First-principles data

| crystal | symmetry | case | method | result |
|---|---|---|---|---|
| TiNbSi4 | No. 22 | (110) surface plane, 6.2 Å thick film | PBEsol | average nearest-neighbor distance ⟨dNN⟩ 2.445 Å; vertical distance between the film's topmost and bottommost nuclei 5.559 Å; shortest nearest-neighbor distance 2.376 Å |
| HfSeTe | No. 156 | sheet, 2-layer | r2SCAN+D3(BJ) | average nearest-neighbor distance ⟨dNN⟩ 2.736 Å; thickness between the outermost atoms 9.809 Å; mean interlayer spacing ⟨d⟩ 6.525 Å |
| Li2Ag5 | C2/m | (001) surface, 8.6 Å film | PBE | average nearest-neighbor distance ⟨dNN⟩ 2.769 Å; vertical distance between the film's topmost and bottommost nuclei 6.917 Å; shortest nearest-neighbor distance 2.708 Å |
| Sn2SeTe | R-3m | (11-20) surface, 6.5 Å film | PBEsol | average nearest-neighbor distance ⟨dNN⟩ 2.926 Å; vertical distance between the film's topmost and bottommost nuclei 4.308 Å; shortest nearest-neighbor distance 2.868 Å |
| 1T-TiSSe | No. 156 | sheet, 3-layer | rVV10 | average nearest-neighbor distance ⟨dNN⟩ 2.486 Å; thickness between the outermost atoms 14.90 Å; mean interlayer spacing ⟨d⟩ 5.961 Å |
| Cd3S2Se | No. 156 | (11-20) surface plane, 4.3 Å thick film | PBE | average nearest-neighbor distance ⟨dNN⟩ 2.498 Å; vertical distance between the film's topmost and bottommost nuclei 2.771 Å; shortest nearest-neighbor distance 2.473 Å |
| Bi2Te3-type In2Te3 | R-3m | sheet, 3 layers | PBE+D3(BJ) | average nearest-neighbor distance ⟨dNN⟩ 2.940 Å; thickness between the outermost atoms 25.79 Å; mean interlayer spacing ⟨d⟩ 9.442 Å |
| HfTiGe2Si2 | C2 | (100) surface, 8.8 Å film | PBE | average nearest-neighbor distance ⟨dNN⟩ 2.602 Å; vertical distance between the film's topmost and bottommost nuclei 6.771 Å; shortest nearest-neighbor distance 2.571 Å |
| LaLuS3 | No. 11 | (100) surface plane, 20.6 Å thick film | PBE | average nearest-neighbor distance ⟨dNN⟩ 2.708 Å; vertical distance between the film's topmost and bottommost nuclei 20.20 Å; shortest nearest-neighbor distance 2.525 Å |
| ordered AlP0.2As0.8 | No. 8 | (010) surface plane, 4.0 Å thick film | PBEsol | average nearest-neighbor distance ⟨dNN⟩ 2.365 Å; vertical distance between the film's topmost and bottommost nuclei 2.578 Å; shortest nearest-neighbor distance 2.295 Å |
| TaMo4 | No. 87 | (110) surface plane, 14.9 Å thick film | LDA | average nearest-neighbor distance ⟨dNN⟩ 2.635 Å; vertical distance between the film's topmost and bottommost nuclei 13.55 Å; shortest nearest-neighbor distance 2.483 Å |
| HfPtSSe3 | Cm | sheet, 4 layers | PBE+D3(BJ) | average nearest-neighbor distance ⟨dNN⟩ 2.515 Å; thickness between the outermost atoms 21.02 Å; mean interlayer spacing ⟨d⟩ 5.907 Å |
| perovskite YTiO3 | Pnma | (001) surface, 10.4 Å film | LDA | average nearest-neighbor distance ⟨dNN⟩ 1.999 Å; vertical distance between the film's topmost and bottommost nuclei 9.348 Å; shortest nearest-neighbor distance 1.838 Å |
| ordered Cd0.5Zn0.5Se | No. 156 | (11-20) surface plane, 4.2 Å thick film | PBE | average nearest-neighbor distance ⟨dNN⟩ 2.455 Å; vertical distance between the film's topmost and bottommost nuclei 2.719 Å; shortest nearest-neighbor distance 2.403 Å |
| VSn2S3Se3 | No. 8 | sheet, 1 monolayer | PBE+D3(BJ) | average nearest-neighbor distance ⟨dNN⟩ 2.521 Å; thickness between the outermost atoms 3.335 Å; cell length a 3.595 Å; unit cell dimension b 19.23 Å |
| MgGeO3 ilmenite | - | (0001) surface plane, 4.6 Å thick film | PBEsol | average nearest-neighbor distance ⟨dNN⟩ 1.903 Å; vertical distance between the film's topmost and bottommost nuclei 3.077 Å; shortest nearest-neighbor distance 1.902 Å |